DFT results

DFT-PBEsol gives the (110) surface of PtNi5 (P4/mmm) (10.9 Å film) a theoretical bandgap energy of 0.00 eV.
MS0 gives the (001) surface of BaSnS3 (Pnma) (7.3 Å film) an IP of 4.83 eV.
DFT-PBEsol predicts that the (001) surface of Ni2Al5 (C2/c) (16.5 Å film) has a work function φ of 4.46 eV.
DFT-HSE06 predicts that Cd replacing In in rhombohedral SrAu<sub>2</sub>In (R-3m) (site fraction 1/8) has a near-Fermi-level density of states (DOS, window half-width ≈ 0.4 eV) of 0.387 states/eV per atom.